{"compound": "Mg₂InBi", "space_group": "Pmmn, orthorhombic", "method": "hybrid DFT (HSE06)", "remark": "doubtful: it includes the strain energy of another functional's geometry", "formation energy [eV per atom]": -0.1}
{"compound": "Li₂Sb", "space_group": "P31c, trigonal", "system": "Cu_Li (13-fold site), 1 in 36", "method": "DFT (LDA)", "remark": "doubtful: it includes the strain energy of another functional's geometry", "substitution energy [eV]": 1.5}
{"compound": "Fe₇InCN", "space_group": "F-43m, cubic", "method": "BEEF-vdW", "net magnetic moment [μB per atom]": 1.6}
{"compound": "WSi₇C₈", "space_group": "Pm, monoclinic", "system": "Ge_C (site 2 of 8), 1 in 16", "method": "r2SCAN+SOC", "remark": "doubtful: it includes the strain energy of another functional's geometry", "substitution energy [eV]": 4.3}
{"compound": "Nb₂MnRu₃", "space_group": "P4/mmm, tetragonal", "method": "PBEsol+SOC", "density of states within about 0.4 eV of the Fermi level [states/eV per atom]": 0.780, "largest spin moment on one atom [μB]": 3.517, "largest orbital moment on one atom, in size [μB]": 0.020}
{"compound": "Ba₂LaRuO₆", "space_group": "R-3, rhombohedral", "system": "Pb_Ru, 1 in 4", "method": "DFT (r2SCAN)", "remark": "not the ground state", "substitution energy [eV]": 2.3}
{"compound": "Rh₂AgSn₄ (10-11) surface", "space_group": "R-3m, rhombohedral", "system": "10.9 Å film", "method": "r2SCAN+D3(BJ)", "work function [eV]": 4.4}
{"compound": "Y₂Au₂SiGe", "space_group": "Cm, monoclinic", "method": "PET-OMAD-S (machine-learned potential)", "bulk modulus [GPa]": 98}
{"compound": "U₃Fe₂PtGa₃", "space_group": "P-6, hexagonal", "method": "PET-OMat-S (machine-learned potential)", "volume [Å³ per atom]": 17}
{"compound": "Rh₂PdZn₉", "space_group": "P4/mmm, tetragonal", "system": "neutral V_Zn (site 4 of 4), 48-atom cell", "method": "HSEsol", "density of states within about 0.4 eV of the Fermi level [states/eV per atom]": 0.326}
{"compound": "CdHgZn₂Te₄", "space_group": "Amm2, orthorhombic", "method": "DFT (PBEsol)", "theoretical widest gap near the Fermi level [eV]": 0.343, "theoretical gap between filled and empty levels [eV]": 0.343}
{"compound": "ScTi₂Co₃", "space_group": "P4/mmm, tetragonal", "method": "DFT (PBEsol)", "density of states within about 0.4 eV of the Fermi level [states/eV per atom]": 1.007, "largest spin moment on one atom [μB]": 0.009}
{"compound": "CaRuCuSi₂", "system": "film, in (100) orientation,, about 8 Å thick, with La for the outermost Ca", "method": "hybrid DFT (HSE06)", "work function [eV]": 3.7}
{"compound": "PtAuGa₂", "system": "film, in (110) orientation,, about 9 Å thick (on the ordered crystal's own axes), with In for the outermost Ga", "method": "hybrid DFT (HSE06)", "theoretical band gap [eV]": 0.0}
{"compound": "Mn₃GaVSe₈", "space_group": "R3m, rhombohedral", "system": "neutral Ga_Mn, 26-atom cell", "method": "PBEsol+DMFT", "largest lasting moment of a d shell in the paramagnet [μB]": 3.645, "largest instantaneous moment of a d shell [μB]": 3.810}
{"compound": "Sc₂CrC₂ (001) surface", "space_group": "C2/m, monoclinic", "system": "16.5 Å film", "method": "HSE03", "remark": "doubtful: it includes the strain energy of another functional's geometry", "surface energy [J/m²]": 2.1}
{"compound": "ZrRu₆P₄", "space_group": "P-6m2, hexagonal", "system": "neutral V_Ru (4-fold site), 33-atom cell, from the pure elements", "method": "r2SCAN+D3(BJ)", "formation energy [eV]": 1.6}
{"compound": "MnP-type PdSn (110) surface", "system": "5.0 Å film", "method": "DFT (PBEsol)", "work function [eV]": 4.6}
{"compound": "LiO3", "space_group": "Imm2", "system": "(100) surface, 8.2 Å film", "method": "DFT (r2SCAN)", "surface energy [J/m²]": 0.4}
{"compound": "In3SeF7", "system": "O substituting for F (site 1 of 3) in a sheet, 1 in 21", "method": "hybrid DFT (HSE06)", "remark": "doubtful", "ionization potential [eV]": 7.8}
{"compound": "GaAl₃N₂As₂", "space_group": "Pm, monoclinic", "system": "Sn_Al (site 1 of 3), 1 in 12", "method": "r2SCAN+D3(BJ)", "density of states within about 0.4 eV of the Fermi level [states/eV per atom]": 0.087}
{"compound": "ScZrP₂", "space_group": "P4/mmm, tetragonal", "system": "Sb_P (next to 2 Sc and 4 Zr), 1 in 16", "method": "DFT (PBEsol)", "substitution energy [eV]": 2.0}
{"compound": "Au₃Ag₂Zn₂", "space_group": "C2/m, monoclinic", "method": "DFT (r2SCAN)", "density of states within about 0.2 eV of the Fermi level [states/eV per atom]": 0.252}
{"compound": "Ta₃NbC", "space_group": "C2/m, monoclinic", "method": "hybrid DFT (HSE06)", "theoretical band gap [eV]": 0.0}
{"compound": "Co8Cu", "space_group": "I4/mmm", "method": "DFT (r2SCAN)", "density of states within about 0.4 eV of the Fermi level [states/eV per atom]": 0.764, "spin polarisation near the Fermi level [%]": -65.42, "largest spin moment on one atom [μB]": 1.904}
{"compound": "In₃GaAs₄", "space_group": "P-4m2, tetragonal", "system": "Zn_In (site 3 of 3), 1 in 12", "method": "DFT (PBEsol)", "remark": "doubtful", "net spin moment of the cell [μB]": 0.430, "largest spin moment on one atom [μB]": 0.047}
{"compound": "LiSrBi", "space_group": "P4/nmm, tetragonal", "method": "DFT (r2SCAN)", "volume [Å³ per atom]": 29}
{"compound": "PtNi₂Sn₄ (10-11) surface", "space_group": "R-3m, rhombohedral", "system": "10.7 Å film", "method": "DFT (r2SCAN)", "surface energy [J/m²]": 1.0}
{"compound": "HoCoIn₅", "space_group": "P4/mmm, tetragonal", "method": "PBEsol+DMFT", "largest lasting moment of a d shell in the paramagnet [μB]": 0.115, "largest instantaneous moment of a d shell [μB]": 1.371}
{"compound": "IrRhCoAl3", "space_group": "P4mm", "system": "Pt substituting for Ir, 1 in 4", "method": "PET-OMat-S (machine-learned potential)", "substitution energy [eV]": 0.2}
{"compound": "Cd₄SnS₄Se (11-20) surface", "space_group": "R3m, rhombohedral", "system": "3.9 Å film", "method": "DFT (r2SCAN)", "theoretical band gap [eV]": 2.5}
{"compound": "chalcopyrite CuAlS₂", "system": "Mo_Cu, 1 in 8", "method": "DFT (r2SCAN)", "lattice constant a [Å]": 5.337, "lattice constant c [Å]": 10.52, "mean distance from the doped site to its 4 nearest neighbours [Å]": 2.502, "change in volume per atom [%]": 1.990}